First-principles data

tetragonal BaLaC [P4/nmm]; DFT-r2SCAN; density of electronic states g(E) within roughly 0.2 eV on either side of the Fermi level 0.812 states/eV per atom
simple cubic Bi [Pm-3m]; DFT (LDA); density of electronic states g(E) within roughly 0.2 eV on either side of the Fermi level 0.531 states/eV per atom; ⟨vF⟩ 17.48 10⁵ m/s
tetragonal GeSi2C2Sn [I-4m2]; rVV10; density of electronic states g(E) within roughly 0.2 eV on either side of the Fermi level 0.109 states/eV per atom
tetragonal Pt2Ni3 [I4/mmm]; DFT-PBEsol; density of electronic states g(E) within roughly 0.2 eV on either side of the Fermi level 1.553 states/eV per atom; spin polarization around the Fermi energy -57.16 %; G_VRH 104.3 GPa; Young's modulus (Voigt–Reuss–Hill average) 274.2 GPa; elastic stiffness constant C11 408.9 GPa; elastic stiffness constant C12 159.1 GPa
tetragonal Ti3Co2Cu [P4/mmm], +1.5% [001]/[100] shear strain; LDA (VWN); density of electronic states g(E) within roughly 0.2 eV on either side of the Fermi level 1.217 states/eV per atom
hexagonal ZrVS2Se2 [P-6m2], with the lattice vectors of MoVS2Se2; r2SCAN+D3(BJ); density of electronic states g(E) within roughly 0.2 eV on either side of the Fermi level 0.404 states/eV per atom; spin polarization around the Fermi energy -25.82 %; maximum local spin moment 0.969 μ_B
orthorhombic K2In2O2TeS [Pmm2]; r2SCAN+rVV10; density of electronic states g(E) within roughly 0.2 eV on either side of the Fermi level 0.169 states/eV per atom
Nb6FeBi2 [P-62m]; DFT (LDA); density of electronic states g(E) within roughly 0.2 eV on either side of the Fermi level 0.814 states/eV per atom
cubic Nb2TaMo [Fm-3m], with the lattice vectors of Nb2WMo; DFT (LDA); density of electronic states g(E) within roughly 0.2 eV on either side of the Fermi level 0.974 states/eV per atom; ⟨vF⟩ 6.407 10⁵ m/s
monoclinic Hf2TiSe6 [C2/m]; rev-vdW-DF2; density of electronic states g(E) within roughly 0.2 eV on either side of the Fermi level 0.153 states/eV per atom
orthorhombic RhAlCu2 [Pmm2]; optB88-vdW; density of electronic states g(E) within roughly 0.2 eV on either side of the Fermi level 0.413 states/eV per atom
SrNiCoSn2 [P4/nmm], -1% biaxial strain in the (001) plane; TM; density of electronic states g(E) within roughly 0.2 eV on either side of the Fermi level 0.898 states/eV per atom
tetragonal AlAg5Zn2 [I4/mmm], with the lattice vectors of MgAg5Zn2; DFT (LDA) (remark: doubtful: the k-mesh, or the interpolation on it, may be too coarse); density of electronic states g(E) within roughly 0.2 eV on either side of the Fermi level 0.233 states/eV per atom
VCu3 [Pm-3m]; DFT-HSE06; density of electronic states g(E) within roughly 0.2 eV on either side of the Fermi level 0.266 states/eV per atom; spin polarization around the Fermi energy -24.37 %; maximum local spin moment 2.766 μ_B
hexagonal HfPdP [P-62m], with the lattice vectors of HfPdAs; TM; density of electronic states g(E) within roughly 0.2 eV on either side of the Fermi level 0.592 states/eV per atom
La3Sb2Te [P-3m1]; TPSS; density of electronic states g(E) within roughly 0.2 eV on either side of the Fermi level 0.369 states/eV per atom
MgLaNi4 [F-43m], +1.5% biaxial strain in the (001) plane; DFT-PBEsol; density of electronic states g(E) within roughly 0.2 eV on either side of the Fermi level 0.985 states/eV per atom; strain energy per atom 2.966 meV per atom; average in-plane stress (tensile positive) 2.259 GPa
TiRu3Al5 [Imm2]; DFT-PBEsol; density of electronic states g(E) within roughly 0.2 eV on either side of the Fermi level 0.438 states/eV per atom
BaAg2MnTe4 [I222]; DFT-HSE06; density of electronic states g(E) within roughly 0.2 eV on either side of the Fermi level 0.247 states/eV per atom; spin polarization around the Fermi energy 54.26 %; maximum local spin moment 4.122 μ_B
orthorhombic Au6CdBi [Pmm2]; DFT-HSE06; density of electronic states g(E) within roughly 0.2 eV on either side of the Fermi level 0.213 states/eV per atom
CaNiSn [P4/nmm], +2% uniaxial strain along [001]; TPSS; density of electronic states g(E) within roughly 0.2 eV on either side of the Fermi level 0.722 states/eV per atom
tetragonal V4Pt5Pd [P4/mmm]; DFT-r2SCAN; density of electronic states g(E) within roughly 0.2 eV on either side of the Fermi level 0.693 states/eV per atom
tetragonal CoSn4 [P4/nbm], (001)-plane biaxial strain: +1%, cell clamped out of plane; DFT-PBEsol (remark: doubtful); density of electronic states g(E) within roughly 0.2 eV on either side of the Fermi level 0.441 states/eV per atom; strain energy per atom 2.643 meV per atom
orthorhombic VMoN2 [Pmm2]; DFT-r2SCAN; density of electronic states g(E) within roughly 0.2 eV on either side of the Fermi level 0.478 states/eV per atom; ⟨vF⟩ 3.912 10⁵ m/s